Calculated properties

- Mg8LaSb6 (R-3): PET-OMat-S (machine-learned potential) single-crystal elastic constant C44 22.30 GPa, ν_VRH 0.304, longitudinal wave velocity of the polycrystalline aggregate 3.914 km s⁻¹, aggregate shear-wave velocity VS 2.078 km s⁻¹, elastic-constant Debye temperature TD 228.1 K